First-principles data

cubic PdFe3B (space group Pm-3m, No. 221) by DFT (r2SCAN) → ΔEf 0.12 eV/atom
tetragonal Co2CaSi2 (space group I4/mmm, No. 139) by DFT-PBE → ΔEf -0.62 eV/atom
hexagonal PdKCs (space group P-62m, No. 189) by DFT-PBE → ΔEf 0.07 eV/atom
rhombohedral Nb4MnN5 (space group R3m, No. 160) by DFT (r2SCAN) → ΔEf -1.18 eV/atom
hexagonal RuCrBa2O6 (space group P6_3mc, No. 186) by DFT (r2SCAN) → ΔEf -2.35 eV/atom
orthorhombic Rh2Ni3YSi3 (space group Cmcm, No. 63) by DFT (r2SCAN) → ΔEf -0.81 eV/atom
monoclinic NiScSi (space group C2/m, No. 12) by DFT (r2SCAN) → ΔEf -0.82 eV/atom
tetragonal CoTi4ZrSb2 (space group I4/mcm, No. 140) by DFT (r2SCAN) → ΔEf -0.44 eV/atom
LiNiRhAs (space group P4/nmm) by DFT (r2SCAN) → ΔEf -0.43 eV/atom
vacancy-ordered double perovskite cesium hexachloroplatinate by DFT (r2SCAN) → ΔEf -1.52 eV/atom
orthorhombic cobalt chromate (space group Cmmm, No. 65) by r2SCAN+U → ΔEf -1.48 eV/atom
Cs2Cd6Te7 (space group P-3) by r2SCAN+rVV10 → ΔEf -0.69 eV/atom
RbCdZrF7 (space group Cmcm) by DFT (r2SCAN) → ΔEf -3.44 eV/atom
LiNdSeS (space group R3m) by DFT (r2SCAN) → ΔEf -1.98 eV/atom
trigonal Ca3OC2N4 (space group P-3m1, No. 164) by DFT (r2SCAN) → ΔEf -1.44 eV/atom
orthorhombic MnCuK2Cl6 (space group Pbam, No. 55) by r2SCAN+rVV10 → ΔEf -1.69 eV/atom